Simulation summary

Within vdW-DF2, Ag2CuSc [P4mm, No. 99] is found to have a calculated VBM–CBM gap of 0.00 eV.

AlLaZn [P4/nmm, No. 129] was studied in DFT (r2SCAN), where its calculated VBM–CBM gap equals 0.00 eV.

Mg5In [R32] was studied in DFT (LDA), where its calculated VBM–CBM gap equals 0.00 eV.

Within hybrid DFT (HSE06), Al2As3Na6P [Cm, No. 8] is found to have a calculated VBM–CBM gap of 1.78 eV.